Calculated properties

DD-RSH-CAM predicts that a substitutional K impurity at the Ba site in monoclinic Ba₂Sn₃O₈ in No. 12 has a (+1/0) defect level above the top of the valence band of 1.83 eV, a (+1/0) defect level below the bottom of the conduction band of 3.70 eV, a (0/-1) defect level above the top of the valence band of 2.14 eV and a (0/-1) defect level below the bottom of the conduction band of 3.38 eV.

r2SCAN meta-GGA predicts that a (103)-oriented surface of matlockite-type CaClF (terminated by CaCl over F) has a surface energy per unit area of 0.47 J/m2.

r2SCAN with HSE06 band edges gives antisite Bi on the Y sublattice in monoclinic YBiO₄ in No. 13 a number of unpaired electrons per defect of charge +2 of 0.00, a number of unpaired electrons per defect of charge +1 of 1 and a number of unpaired electrons per defect of charge 0 of 0.00.

r2SCAN+rVV10 with HSE06 band edges gives a substitutional N impurity at the S site in orpiment (As₂S₃) (at (0.39, 0.62, 0.9) on a 4e lattice site) a ZPL energy for electron capture by the 0 charge state of 1.92 eV, a relaxation energy for electron capture in charge state 0 of 0.46 eV, an average phonon energy for electron capture in charge state 0 of 35 meV, a HR factor S, lower limit (e⁻ capture, charge state 0) of 13.1, a classical NMP barrier (e⁻ capture, initial charge state 0) of 1.15 eV and a luminescence peak if a centre of charge 0 captures an electron radiatively of 1.46 eV.

DD-RSH-CAM predicts that antisite vanadium on the Mg sublattice in columbite-type MgV₂O₆ has a (+3/+2) defect level above the top of the valence band of 1.39 eV, a (+3/+2) defect level below the bottom of the conduction band of 3.09 eV, a (+2/+1) defect level above the top of the valence band of 2.04 eV, a (+2/+1) defect level below the bottom of the conduction band of 2.44 eV, a (+1/-1) defect level above the top of the valence band of 2.18 eV and a (+1/-1) defect level below the bottom of the conduction band of 2.30 eV.

HSE06 hybrid DFT gives rhombohedral CdBrCl in No. 160 a calculated monolayer band gap of 4.65 eV.

r2SCAN meta-GGA gives a (011)-oriented surface of orthorhombic MgNb₂O₄ in No. 57 (terminated by a half-occupied layer of Nb over 2 O, MgNb, 2 O and Nb) a work function Φ of 3.42 eV.

r2SCAN meta-GGA predicts that the (0001) surface of V3GaC2 in P63/mmc (ending in V over C) has a work function Φ of 4.61 eV.